At the r²SCAN+rVV10 level, the reaction Si-N + HF → Si-F + H-N of one molecule with one Si-N bond in Si₂N₂O in the amorphous state (at one 1.75 Å bond picked as typical, with the attacked Si bonded to 4 N, and the leaving N to 3 Si at angles of 109° and 121° to the bond) (remark: this method missed its lab check on reaction energies; a learned potential made the glass; the attacked bond doesn't fully break) shows a reaction energy relative to the gas-phase molecule and the pristine glass (negative = exothermic) of 0.14 eV.

According to r²SCAN-D4//ωB97X-D3(BJ), the gas-phase electron-impact dissociative ionization Si(NC₄H₈) + e⁻ → NC₄H₈⁺ (rearranged) + Si + 2e⁻ (ligand: pyrrolidino) (remark: not checked against measurements) has a thermochemical onset at 0 K of 9.12 eV.

According to transition-state theory on rev-vdW-DF2//r²SCAN+rVV10, the reaction [C4H7O]* + MoO2Cl2 → Cl* + [C4H7O]MoO2Cl* at a full inhibitor layer of butanal (bound by butanal → C4H7O* + ½ H2; 3.8 per nm²) on clean Ru(0001) (1.57 nm² cell, gas at 10 Pa) (remark: not checked against measurements; from a constrained structure, not a true saddle; with estimated vibrations) has a lg(r_f / s⁻¹) per site, reverse reaction excluded, T = 400 °C of 4.2.

According to scalar-relativistic MP2, the isolated neutral Cr–Fe diatomic system (lowest electronic state found, head-on collision, by centre-of-mass energy) (remark: not checked against measurements) has a minimum approach distance at an energy of 1 eV of 1.950 Å, a minimum approach distance at an energy of 100 eV of 0.878 Å, a minimum approach distance at an energy of 300 eV of 0.691 Å, a minimum approach distance at an energy of 1000 eV of 0.510 Å and a minimum approach distance at an energy of 3000 eV of 0.350 Å.

At the r²SCAN+rVV10 level, V (single atom) / free-standing pristine 1L 1T-TiS₂ (where it lands) (remark: the spin state depends on the k-mesh) shows a site-projected moment of V (Hirshfeld scheme) of 2.29 μ_B and a net spin magnetization of 1.03 μ_B.

At the transition-state theory on ωB97M-V//PBE0-D3(BJ) level, the gas-phase reaction VF4 + H2O → VF3(OH) + HF (remark: not checked against measurements; the saddle lies below the separated products; the barrier from the reactants' complex may be much higher) shows a lg(k′/s⁻¹) at 200 °C and 100 Pa coreactant partial pressure, pseudo-first-order of -0.2, a lg(k′/s⁻¹) at 300 °C and 100 Pa coreactant partial pressure, pseudo-first-order of 0.3 and a lg(k′/s⁻¹) at 400 °C and 100 Pa coreactant partial pressure, pseudo-first-order of 0.7.

According to PBE0-D3(BJ) on r²SCAN+rVV10 geometries, the reaction Hf-O + NH3 → Hf-NH2 + H-O of one molecule with one Hf-O bond in HfSiO₄ in the amorphous state (at one 2.07 Å bond picked as typical, with the attacked Hf bonded to 6 O, and the leaving O to 1 Si and 2 Hf at angles of 100° and 141° to the bond) (remark: not checked against measurements; a learned potential made the glass; the search is unsure in glasses with a metal) has an energy of the pre-reaction complex relative to the gas-phase molecule and the bare glass of -0.39 eV.

At the HISS level, interstitial H in amorphous In-Ga-Zn oxide (In:Ga:Zn = 2:3:1) (174-atom sample no. 6) (remark: a learned potential made the glass; the activation energy is too high, to judge by measurements) shows an effective long-range hopping barrier with the deepest site as energy zero, charge +1 of 1.46 eV.

According to ωB97M-V//r²SCAN+rVV10, the reaction O-H* + Hf(NMe2)4 → O-Hf(NMe2)3* + HNMe2 (Hf(NMe2)4 = tetrakis(dimethylamido)hafnium) at a full inhibitor layer of iodoethane (bound by EtI → C2H5* + I*; 1.7 per nm²), less one molecule per cell, on amorphous HfO2 with 6.7 OH per nm² (1.19 nm² cell) (remark: not checked against measurements; one patch of a glass that a learned potential made; other bonds change too) has an E_TS relative to the separated reactants of -1.25 eV, a surface reaction barrier starting from the adsorbed state of 0.48 eV, a ΔE_TS, inhibited minus uninhibited surface, each at its best site of 0.87 eV, an energy change of reaction from isolated reactants to adsorbed products of -2.53 eV and an E(separated products) − E(separated reactants) of -1.46 eV.

At the ωB97M-V/SMD//B3LYP-D4 level, the wet-chemical oxidation of the germanium–silicon bond in GeHF₂–SiH₃ (SiGe cluster model) by aqueous peracetic acid (3 further explicit waters, etchant at 1 mol/L, multistep oxidation) (remark: this method missed its lab check; in ωB97M-V/SMD it lies below a neighboring minimum, so is no barrier from that side) shows a relative Gibbs energy of TS1 (Si-O bond forming and H transfer, 25 °C, separated reactants taken as zero) of 66.8 kJ mol⁻¹.

At the r²SCAN+rVV10//rev-vdW-DF2 level, scission of chemisorbed CH₃CHNCH₃ into adsorbed CH₃CNCH₃ and adsorbed H on CsCl-type RuSi(110) with Ru/Si termination (remark: not checked against measurements) shows a reaction energy with each species adsorbed separately of 0.01 eV.

At the ωB97M-V/SMD//B3LYP-D4 level, the aqueous cleavage of the Si-O bond of Si(OH)3-OSi(OH)3 (a cluster model of SiO2) by HF with HCl (3 further explicit waters, etchant at 1 mol/L, its parts already together, associative path) (remark: this method missed its lab check) shows a Gibbs free energy of the reactant complex relative to the separated reactants at 25 °C of 8.7 kJ mol⁻¹, a relative Gibbs energy of TS1 (Si-F bond forming and H transfer, 25 °C, separated reactants taken as zero) of 48.8 kJ mol⁻¹, a free energy of intermediate 1 (adduct) at 25 °C with respect to the separated reactants of 25.9 kJ mol⁻¹, a G(INT2, adduct) − G(separated reactants) at 25 °C of 18.0 kJ mol⁻¹, a free energy of the third transition state (Si-O bond breaking) with respect to the isolated reactants at 25 °C of 23.3 kJ mol⁻¹ and a Gibbs free energy of the product complex relative to the separated reactants at 25 °C of 0.9 kJ mol⁻¹.

At the rev-vdW-DF2 level, adsorbed MoO₂Cl₂ on bare Ti(0001) (coverage 0.84 per nm², intact) (remark: the same calculation in r2SCAN+rVV10 missed its lab check; the program warned about an electronic state; partly dissociated, with a bond stretched by over 18%) shows an adsorbate binding energy E_b (more negative = stronger binding) of -9.36 eV.

According to RPBE + a Boltzmann size-effect model, In₂PdLi [Fm3̄m] (averaged over orientations, single crystal with fully diffuse surfaces) (remark: not checked against measurements; its bulk resistivity comes from a calculation that missed its lab check) has a 295 K resistivity of a 5 nm-thick film of 21.6 μΩ·cm, a 295 K resistivity of a 10 nm-thick film of 16.2 μΩ·cm, a 295 K resistivity of a 20 nm-thick film of 13.2 μΩ·cm and a 295 K resistivity of a 50 nm-thick film of 11.5 μΩ·cm.

At the RPBE//rev-vdW-DF2 level, Mo(PhMe)2 adsorbed on Mo(110) (remark: the same calculation in rev-vdW-DF2 missed its lab check) shows an adsorption energy ΔE_ads (exothermic negative) of 0.04 eV and a formation energy E_f with respect to solid molybdenum and gaseous CH₄ and H₂ of 17.25 eV.

According to RPBE on rescaled rev-vdW-DF2 geometries, W-substituted ZrSi₂(021) (Si-terminated, one Si → W, site depth 0.4 Å) (axes c < a < b, W relaxes off the site) (remark: the same calculation in rev-vdW-DF2 missed its lab check on pure metals; a host atom moved far off its site) has a W_Si defect formation energy with chemical potentials from solid W and solid Si of 1.86 eV and an impurity segregation energy, E(this site) − E(same site type 5.3 Å deep) of -1.10 eV.